DFT results

With DFT-LDA, we obtain for Sc₂CN in R3̄m a N(E) within ~0.2 eV of E_F of 0.495 states/eV per atom, a Fermi velocity averaged over the Fermi surface of 4.293 10⁵ m/s, a G_VRH of 105.1 GPa, a Young's modulus (Voigt–Reuss–Hill average) of 267.6 GPa, a single-crystal elastic constant C11 of 325.0 GPa and a single-crystal elastic constant C12 of 144.5 GPa.
With rSCAN, we obtain for rock-salt YAs in Fm-3m a N(E) within ~0.2 eV of E_F of 0.082 states/eV per atom.